Simulation summary

## rhombohedral Cs3Cu3P2 [R-3m, No. 166]
r2SCAN results
volume per atom: 29 A^3/atom

## orthorhombic AgSi2P3 [Cmc21, No. 36]
r2SCAN+rVV10 results
volume per atom: 19 A^3/atom

## monoclinic ScOI [P21/c, No. 14]
HSE06 results
volume per atom: 25 A^3/atom

## Re5B6 [P63/mmc]
r2SCAN results
volume per atom: 10 A^3/atom

## monoclinic ZnMo2O7 [P21, No. 4]
r2SCAN results
volume per atom: 18 A^3/atom

## CaMgGeO4 [Pnma]
r2SCAN results
volume per atom: 13 A^3/atom

## Be3ScN3 [R-3]
r2SCAN results
volume per atom: 8 A^3/atom

## tetragonal CsZr2N3 [I4/mmm, No. 139]
HSEsol results
volume per atom: 16 A^3/atom

## rhombohedral Ni16GaSi31 [R3m, No. 160]
r2SCAN results
volume per atom: 13 A^3/atom

## NaAl5Ge [P4/nmm]
r2SCAN+rVV10 results
volume per atom: 18 A^3/atom

## hexagonal Y2AgAuO4 [P-6m2, No. 187]
r2SCAN results
volume per atom: 16 A^3/atom

## tetragonal Ca9W2O9 [I4/mmm, No. 139]
r2SCAN results
volume per atom: 14 A^3/atom